Task: estimate the SevenNet-l3i5 (machine-learned potential) result for alpha-LiGaO2 in R-3m.
Answer: E_form -1.97 eV per atom

Task: estimate the PBE+D3(BJ) result for Os2Se3Te in P3m1.
Answer: E_form 0.17 eV per atom

Task: estimate the DFT-PBEsol result for Nb2LaKO6 in P4/mmm.
Answer: E_form -2.77 eV per atom

Q: What does AM05 give for TaTi2HfN4 in P2/m?
A: The E_form is -1.87 eV per atom.

Task: estimate the PET-OMAD-S (machine-learned potential) result for ZrSi5N8 in I-4.
Answer: E_form -1.12 eV per atom

Task: estimate the revTPSS result for Zr2TaP3 in I4/mmm (remark: doubtful: it includes the strain energy of another functional's geometry).
Answer: E_form -1.08 eV per atom

Task: estimate the DFT-r2SCAN result for TiWS3Se in P3m1 (remark: doubtful: it includes the strain energy of another functional's geometry).
Answer: E_form -0.96 eV per atom

Q: What does RPBE give for Mo3WO8 in Cmmm?
A: The E_form is -1.78 eV per atom.